Simulation summary

The reaction O-H* + Ru(EtCp)2 → O-Ru(EtCp)* + EtCpH (Ru(EtCp)2 = bis(ethylcyclopentadienyl)ruthenium) at a full inhibitor layer of (dimethylamino)trimethylsilane (bound by SiMe3(NMe2) + H* → SiC3H9* + C2H7N; 3.1 per nm²), less one molecule per cell, on hydroxylated m-HfO2(-111) (2.3 terminal OH/nm², 2.3 bridging OH/nm²) (1.31 nm² of surface per supercell) was studied in HSE06-D3(BJ)//r2SCAN+rVV10 (remark: not checked against measurements; the reference layer relaxed to a lower form), where its transition-state energy (relative to the separated reactants) equals 1.75 eV, its activation barrier (from the adsorbed state) equals 2.55 eV, its shift of the transition-state energy by the inhibitor (inhibited less uninhibited surface, each at its best site) equals 0.78 eV, its reaction energy (from the separated reactants to the adsorbed products) equals 1.74 eV and its reaction energy (from the separated reactants to the separated products) equals 2.05 eV.